Calculated properties

- CuMg3O4 [#221]: DFT (r2SCAN) minimum copper–oxygen bond distance d_min 2.10 Å, minimum magnesium–oxygen bond distance d_min 2.10 Å
- NiInSn3 [C2/m]: DFT (r2SCAN) minimum nickel–tin bond distance d_min 2.59 Å, minimum nickel–indium bond distance d_min 2.63 Å
- Y2MgFe2 [#127]: DFT (r2SCAN) nearest-neighbour spacing d(Fe–Fe) 2.36 Å, minimum yttrium–iron bond distance d_min 2.95 Å, minimum magnesium–iron bond distance d_min 2.99 Å
- RbNiNpSe3 [#11]: r²SCAN+rVV10 minimum nickel–selenium bond distance d_min 2.38 Å, minimum neptunium–selenium bond distance d_min 2.84 Å, minimum rubidium–selenium bond distance d_min 3.43 Å
- Y5GeBi4 [#87]: r²SCAN+rVV10 minimum yttrium–germanium bond distance d_min 2.94 Å, minimum yttrium–bismuth bond distance d_min 3.11 Å
- KPbTbBr6 [P-31c]: r²SCAN+rVV10 minimum terbium–bromine bond distance d_min 2.81 Å, minimum lead–bromine bond distance d_min 3.02 Å, minimum potassium–bromine bond distance d_min 3.24 Å
- Ca2Cu3AgGe4 [P-4m2]: DFT (r2SCAN) minimum copper–germanium bond distance d_min 2.37 Å, minimum silver–germanium bond distance d_min 2.56 Å, minimum calcium–germanium bond distance d_min 3.16 Å
- Ta2MnCo9 [#123]: DFT (r2SCAN) nearest-neighbour spacing d(Co–Co) 2.54 Å, minimum manganese–cobalt bond distance d_min 2.54 Å, minimum tantalum–cobalt bond distance d_min 2.54 Å
- Bi2Sb2Po3Se3 [#160]: r²SCAN+rVV10 minimum bismuth–selenium bond distance d_min 2.89 Å, minimum antimony–polonium bond distance d_min 3.04 Å, minimum bismuth–polonium bond distance d_min 3.12 Å
- TlSrPuCl6 [P-31c]: r²SCAN+U minimum plutonium–chlorine bond distance d_min 2.74 Å, minimum strontium–chlorine bond distance d_min 2.90 Å, minimum thallium–chlorine bond distance d_min 3.23 Å
- CaMg2Bi2 [P-3m1]: r²SCAN+rVV10 minimum magnesium–bismuth bond distance d_min 2.91 Å, minimum calcium–bismuth bond distance d_min 3.30 Å
- SrCuZrS3 [Cmcm]: DFT (r2SCAN) minimum copper–sulfur bond distance d_min 2.30 Å, minimum zirconium–sulfur bond distance d_min 2.64 Å, minimum strontium–sulfur bond distance d_min 3.00 Å